{"formula": "thallium chloride", "sg": "Cmcm", "xc": "r2SCAN", "remark": "doubtful: it includes the strain energy of another functional's geometry", "formation energy [eV per atom]": -1.2, "measured": "TlCl (Pm-3m): formation enthalpy -204.1 kJ/mol (298 K)"}
{"formula": "TaWNi", "sg": "Ima2", "xc": "optB86b-vdW", "formation energy [eV per atom]": -0.1}